DFT results

Crystal & Functional & Remark & ΔE_rxn (species adsorbed separately) [eV] \\
\hline
the reaction CCCHCHCC* → CCHCHCC* + C* on Mo(111) & r²SCAN+rVV10//rev-vdW-DF2 & not checked against measurements & 0.67 \\
loss of one H atom from adsorbed CH2CHCCH to the Ru(10-11) surface, leaving CHCHCCH* and H* & rev-vdW-DF2 & not checked against measurements & -0.42 \\